DFT results

We ran DFT-HSE06 on ZrMoVN3 [Imm2] and found that its density of states within about 0.2 eV of the Fermi level is 0.411 states/eV per atom.